{"compound": "Ti₃Zr₃C₂N₄", "space_group": "Pmm2", "system": "Hf_Zr center (next to 6 N), dopant: Hf, 16.7%", "method": "HSE03", "density of states within about 0.4 eV of the Fermi level [states/eV per atom]": 0.282}
{"compound": "BiPdS", "space_group": "P2₁3", "system": "neutral V_Pd center, supercell size: 24 atoms", "method": "vdW-DF2", "density of states within about 0.4 eV of the Fermi level [states/eV per atom]": 0.364}